We ran LAK on r2SCAN geometries on a Zn atom (bonded to 5 O; 3.07 Å from the defect) at interstitial H (charge -1; as a hydroxyl; nearest metals Zn at 2.3 Å, Zn at 2.4 Å, Ga at 3.0 Å, In at 3.0 Å and Zn at 3.0 Å) in low-density a-InGaZnO4 model with ρ = 5.53 g·cm⁻³ (remark: such values missed their lab check; a learned potential made the glass; metals trap two of the electrons, and in HSE06 such forms are almost never as stable as charge +1; includes a lasting rearrangement of the glass) and found that its zinc-67 quadrupolar coupling C_Q is 22.5 MHz.

When a Zn atom (bonded to 5 O; 3.69 Å from the defect) at interstitial H (charge -1; as H on metal; nearest metals Zn at 1.8 Å, In at 1.8 Å, In at 2.8 Å, Ga at 2.9 Å and In at 3.0 Å) in amorphous phase of In-Ga-Zn-O with 4:1:1 cation stoichiometry is calculated with DFT-r2SCAN (remark: such values missed their lab check; a learned potential made the glass; usually not the lowest form at this charge), the zinc-67 quadrupolar coupling C_Q is 32.8 MHz and the quadrupolar asymmetry is 0.32.

We ran DFT-r2SCAN on a Zn atom (neighbours O at 1.95, 2.00 and 2.05 Å; H at 1.69 Å; nearest metal Zn at 2.93 Å; 1.69 Å from the defect) at interstitial H (charge -1; as H on metal; nearest metals Zn at 1.7 Å, In at 1.9 Å, Zn at 2.6 Å, Zn at 2.8 Å and Zn at 3.2 Å) in indium zinc oxide (amorphous, 1 In per 3 Zn) (remark: such values missed their lab check; a learned potential made the glass; usually not the lowest form at this charge) and found that its zinc-67 quadrupolar coupling C_Q is 16.1 MHz and its quadrupolar asymmetry is 0.83.

We ran HSE06 on r2SCAN geometries on a Zn atom (bonded to 4 O; 3.75 Å from the defect) at an O vacancy holding one H (charge +1; as H on metal; the missing O was bonded to 2 Ga and 2 Zn; nearest metals Ga at 1.9 Å, Zn at 2.1 Å, Zn at 2.5 Å, Ga at 3.0 Å and Zn at 3.1 Å) in amorphous phase of In-Ga-Zn-O with 1:3:6 cation stoichiometry (remark: such values missed their lab check; a learned potential made the glass) and found that its zinc-67 quadrupolar coupling C_Q is 26.1 MHz.

We ran LAK on r2SCAN geometries on a Zn atom (bonded to 3 O at 1.86 to 1.92 Å) in gallium zinc oxide (amorphous, 1 Ga per 5 Zn) (quenched sample no. 1, free of defects) (remark: such values missed their lab check; a learned potential made the glass) and found that its zinc-67 quadrupolar coupling C_Q is 55.8 MHz.

We ran HSE06 on r2SCAN geometries on a Zn atom (neighbours O at 1.84, 1.93, 1.97 and 2.12 Å; nearest metal In at 2.85 Å; 3.42 Å from the defect) at interstitial H (charge +1; as a hydroxyl; nearest metals In at 2.5 Å, In at 2.7 Å, In at 2.8 Å, Zn at 2.8 Å and In at 2.9 Å) in amorphous phase of In-Ga-Zn-O with 2:1:2 cation stoichiometry (remark: such values missed their lab check; a learned potential made the glass; includes a lasting rearrangement of the glass; the sign means little, as η is near 1) and found that its zinc-67 quadrupolar coupling C_Q is 28.2 MHz and its quadrupolar asymmetry is 0.97.

We ran DFT-r2SCAN on a Zn atom (bonded to 5 O; 2.77 Å from the defect) at an O vacancy holding one H (charge -1; as H on metal; the missing O was bonded to 3 In and 1 Ga; nearest metals Ga at 1.6 Å, In at 1.7 Å, In at 2.3 Å, In at 2.5 Å and Ga at 3.7 Å) in amorphous phase of In-Ga-Zn-O with 3:2:1 cation stoichiometry (remark: such values missed their lab check; a learned potential made the glass; it may ionize in a larger cell; metals trap two of the electrons, and in HSE06 such forms are almost never as stable as charge +1) and found that its zinc-67 quadrupolar coupling C_Q is 19.3 MHz and its quadrupolar asymmetry is 0.80.

We ran DFT-r2SCAN on a Zn atom (bonded to 4 O; 2.92 Å from the defect) at interstitial H (charge -1; as a hydroxyl; nearest metals Zn at 2.5 Å, Ga at 2.6 Å, Zn at 2.6 Å, Zn at 2.6 Å and In at 2.7 Å) in amorphous phase of In-Ga-Zn-O with 3:1:2 cation stoichiometry (remark: such values missed their lab check; a learned potential made the glass; it may ionize in a larger cell; metals trap two of the electrons, and in HSE06 such forms are almost never as stable as charge +1; includes a lasting rearrangement of the glass) and found that its zinc-67 quadrupolar coupling C_Q is 27.6 MHz and its quadrupolar asymmetry is 0.24.